Calculated properties

Compound; Symmetry; Functional; D_calc [g/cm³]; Mean nearest-neighbour (NN) spacing [Å]; Lattice parameter a [Å]; c-axis length [Å]; Mean bond length at the As site for 10-fold coordination [Å]; measured
tantalum diarsenide; P6_222; DFT (PBEsol); 11.18; 2.772; 4.834; 7.285; 2.794; TaAs2 (NbAs2 type, C2/m): density = 10.34 g/cm³ (X-ray density, X-ray diffraction)